Simulation summary

rev-vdW-DF2 gives a nanosheet of CrOCl (Pmmn, No. 59) (2 ML) an ionization potential of 5.80 eV.
revPBE+D3(BJ) gives a (0 1 0) slab of LiSbSe2 (P21/m, No. 11) (14.4-Å-thick slab) an ionization potential of 4.80 eV.
vdW-DF gives a (1 0 0) slab of Sr2ZrTiO6 (I4/m, No. 87) (11.2-Å-thick slab) an ionization potential of 5.96 eV.
HSE06@PBE gives a (0 0 1) slab of ZrNF (P21/c, No. 14) (7.9-Å-thick slab) an ionization potential of 3.61 eV.